{"compound": "alpha-quartz SiO2", "space_group": "P3221", "system": "Er on Si's site", "method": "r2SCAN with HSE06 band edges + a polaron self-interaction correction", "remark": "the host's gap may be too narrow; the carriers probably lie mostly on the host's atoms; this method missed its lab check; 4f levels left out", "transition level ε(0/-1) measured from the VBM [eV]": 2.54, "transition level ε(0/-1) measured down from the CBM [eV]": 5.26}
{"compound": "substitutional point defect Be_B in an unsupported h-BN monolayer", "method": "r2SCAN+rVV10 + spin-orbit coupling", "remark": "depends on the cell's size; such values missed their lab check", "transition level ε(+1/0) measured from the VBM [eV]": -0.45, "absolute (+1/0) transition level (vacuum level = 0) [eV]": -6.49}
{"compound": "Mg on Sn's site in free-standing monolayer 1T-SnS2", "method": "dielectric-dependent range-separated hybrid r2SCAN", "remark": "the same atoms are lower as another defect; such values missed their lab check", "transition level ε(+1/0) measured from the VBM [eV]": 1.01, "transition level ε(+1/0) measured down from the CBM [eV]": 2.57, "absolute (+1/0) transition level (vacuum level = 0) [eV]": -7.01}
{"compound": "interstitial O in amorphous InGaZnO4", "system": "at a site where it rests at charge 0 as a peroxide ion, with O bonded to Ga at 1.95 Å, In at 2.29 Å, and O bonded to Ga at 1.90 Å, Zn at 1.97 Å", "method": "r2SCAN", "remark": "a learned potential made the glass; not checked against measurements, and a related check on crystals missed; one site in one model", "transition level ε(0/-2) measured from the VBM [eV]": 0.75}
{"compound": "zinc-blende ZnSe", "system": "B substitutional on Se", "method": "HSE06", "remark": "the host's gap may be too narrow", "transition level ε(+1/0) measured from the VBM [eV]": 0.71, "transition level ε(+1/0) measured down from the CBM [eV]": 1.72, "transition level ε(0/-1) measured from the VBM [eV]": 1.13, "transition level ε(0/-1) measured down from the CBM [eV]": 1.29, "transition level ε(-1/-2) measured from the VBM [eV]": 1.90, "transition level ε(-1/-2) measured down from the CBM [eV]": 0.52, "measured": "ZnSe (F-43m): defect level below the conduction band 25.6 meV (for B, donor)"}
{"compound": "diamond cubic elemental silicon", "space_group": "Fd3̄m", "system": "interstitial Os, ground-state structure at each charge state q", "method": "DD-r2SCAN", "remark": "one charge would lose its carrier to a band", "transition level ε(+2/+1) measured from the VBM [eV]": -0.02, "∂(ε(+2/+1) − E_VBM)/∂P [meV/GPa]": -3, "pressure derivative of the (+2/+1) level depth below the conduction-band minimum [meV/GPa]": -13}
{"compound": "beta-Si3N4", "space_group": "P63/m", "system": "C on Si's site next to a vacancy of N, in its lowest form at each charge", "method": "DD-r2SCAN", "remark": "not checked against measurements", "transition level ε(+1/0) measured from the VBM [eV]": 3.55, "∂(ε(+1/0) − E_VBM)/∂P [meV/GPa]": 2, "pressure derivative of the (+1/0) level depth below the conduction-band minimum [meV/GPa]": 12}
{"compound": "diamond-cubic Ge", "space_group": "Fd-3m", "system": "interstitial Zn, in its lowest form at each charge", "method": "DD-r2SCAN", "remark": "one charge would lose its carrier to a band", "transition level ε(+2/+1) measured from the VBM [eV]": -0.04, "∂(ε(+2/+1) − E_VBM)/∂P [meV/GPa]": 3, "pressure derivative of the (+2/+1) level depth below the conduction-band minimum [meV/GPa]": 45}
{"compound": "single Mo vacancy in a freestanding 2H-MoSe₂ monolayer", "method": "rev-vdW-DF2", "remark": "such values missed their lab check", "transition level ε(-1/-2) measured from the VBM [eV]": 1.71, "transition level ε(-1/-2) measured down from the CBM [eV]": -0.22, "absolute (-1/-2) transition level (vacuum level = 0) [eV]": -3.82}
{"compound": "wurtzite gallium(III) nitride", "space_group": "P6₃mc", "system": "interstitial Ru, total spin moment of 1 μB in the +1 charge state and 0 μB in the 0 charge state, with a metastable structure in the 0 charge state", "method": "HISS", "remark": "one charge is never the lowest (negative U); this method missed its lab check", "transition level ε(+1/0) measured from the VBM [eV]": 3.81, "transition level ε(+1/0) measured down from the CBM [eV]": 0.25}
{"compound": "same-plane nearest-neighbor tellurium vacancy pair in an isolated 2H-WTe₂ monolayer", "method": "r2SCAN+rVV10", "remark": "such values missed their lab check", "transition level ε(+1/0) measured from the VBM [eV]": -0.15, "transition level ε(+1/0) measured down from the CBM [eV]": 1.33, "absolute (+1/0) transition level (vacuum level = 0) [eV]": -5.03, "transition level ε(0/-1) measured from the VBM [eV]": 0.63, "transition level ε(0/-1) measured down from the CBM [eV]": 0.55, "absolute (0/-1) transition level (vacuum level = 0) [eV]": -4.25}
{"compound": "ZrO2", "space_group": "Pca21", "system": "interstitial Mn", "method": "DD-RSH-CAM", "remark": "a lower state may be missing; less sure for a partly filled d or f shell; this method missed its lab check", "transition level ε(+4/+3) measured from the VBM [eV]": 2.05, "transition level ε(+4/+3) measured down from the CBM [eV]": 4.42, "transition level ε(+3/+2) measured from the VBM [eV]": 2.88, "transition level ε(+3/+2) measured down from the CBM [eV]": 3.59, "transition level ε(+2/+1) measured from the VBM [eV]": 5.00, "transition level ε(+2/+1) measured down from the CBM [eV]": 1.47}
{"compound": "ordered Hf₀.₅Zr₀.₅O₂", "space_group": "Pc", "system": "Ag substitutional on Hf, ordered phase of the alloy, minimum-energy defect configuration at each q", "method": "HSE06", "remark": "not checked against measurements", "transition level ε(-2/-3) measured from the VBM [eV]": 2.81, "∂(ε(-2/-3) − E_VBM)/∂P [meV/GPa]": 43, "pressure derivative of the (-2/-3) level depth below the conduction-band minimum [meV/GPa]": -32}
{"compound": "orthorhombic germanium monoselenide", "system": "Cl substitutional on Se", "method": "r2SCAN+rVV10 with HSE06 band edges", "remark": "this method missed its lab check", "transition level ε(+1/-1) measured from the VBM [eV]": 1.21, "transition level ε(+1/-1) measured down from the CBM [eV]": 0.15}
{"compound": "ferroelectric orthorhombic hafnium dioxide", "system": "interstitial Mo", "method": "HSE06", "remark": "a lower state may be missing; less sure for a partly filled d or f shell; the host's gap may be too narrow; this method missed its lab check", "transition level ε(+5/+4) measured from the VBM [eV]": 1.37, "transition level ε(+5/+4) measured down from the CBM [eV]": 4.70, "transition level ε(+4/+3) measured from the VBM [eV]": 2.00, "transition level ε(+4/+3) measured down from the CBM [eV]": 4.07, "transition level ε(+3/+2) measured from the VBM [eV]": 2.77, "transition level ε(+3/+2) measured down from the CBM [eV]": 3.30}
{"compound": "theta-aluminium oxide", "space_group": "C2/m", "system": "F substitutional on O, ground-state structure at each charge state q", "method": "HSE06", "remark": "not checked against measurements", "transition level ε(+1/-1) measured from the VBM [eV]": 6.09, "∂(ε(+1/-1) − E_VBM)/∂P [meV/GPa]": 16, "pressure derivative of the (+1/-1) level depth below the conduction-band minimum [meV/GPa]": 30}